* tetragonal TaNb₂Mo₃ [P4/mmm]: r2SCAN+SOC near-Fermi-level density of states (DOS, window half-width ≈ 0.4 eV) 0.717 states/eV per atom
* orthorhombic Pt₂AlGe [Pmc2₁]: GGA-PBEsol near-Fermi-level density of states (DOS, window half-width ≈ 0.4 eV) 0.247 states/eV per atom, shear modulus (VRH average) 60.39 GPa, VRH Young's modulus 161.8 GPa, maximum zone-centre vibrational frequency of the computational cell 353.4 1/cm, Hill-averaged Poisson ratio 0.340, longitudinal sound speed in the polycrystalline material 4.392 km s⁻¹
* orthorhombic Ta₃TiSi₈ [C222]: SCAN+rVV10 near-Fermi-level density of states (DOS, window half-width ≈ 0.4 eV) 0.294 states/eV per atom, mixing energy relative to TiSi₂ and TaSi₂ in the Fddd structure -8.914 meV per atom
* tetragonal Ti₂WAl [P4/mmm]: rMS-RPBEl near-Fermi-level density of states (DOS, window half-width ≈ 0.4 eV) 0.642 states/eV per atom
* tetragonal CrMoNi₈ [P4/m]: DFT-LDA near-Fermi-level density of states (DOS, window half-width ≈ 0.4 eV) 1.232 states/eV per atom
* tetragonal TiNb₅W₂Al₄ [I4mm]: r²SCAN near-Fermi-level density of states (DOS, window half-width ≈ 0.4 eV) 0.680 states/eV per atom, maximum zone-centre vibrational frequency of the computational cell 336.1 1/cm, mixing energy relative to Ti₃WAl₂ and Nb₃WAl₂ in the P4/mmm structure -2.476 meV per atom
* monoclinic MgMoSe₄ [P2/c]: SCAN near-Fermi-level density of states (DOS, window half-width ≈ 0.4 eV) 0.364 states/eV per atom
* orthorhombic TiWGe₂Si₂ [F222]: BLYP+SOC near-Fermi-level density of states (DOS, window half-width ≈ 0.4 eV) 0.363 states/eV per atom
* Pd2AuSn2 [C2/m]: HSE near-Fermi-level density of states (DOS, window half-width ≈ 0.4 eV) 0.256 states/eV per atom
* monoclinic Nb₂Ni [C2/m]: SG4 near-Fermi-level density of states (DOS, window half-width ≈ 0.4 eV) 0.844 states/eV per atom
* LaAl3 [R-3m]: vdW-DF2 near-Fermi-level density of states (DOS, window half-width ≈ 0.4 eV) 0.604 states/eV per atom, ΔE relative to P63/mmc 97.19 meV per atom
* CoRhSi4 [I422]: vdW-DF3-opt1 near-Fermi-level density of states (DOS, window half-width ≈ 0.4 eV) 0.347 states/eV per atom, mixing energy relative to CoSi₂ and RhSi₂ in the I4/mcm structure 40.59 meV per atom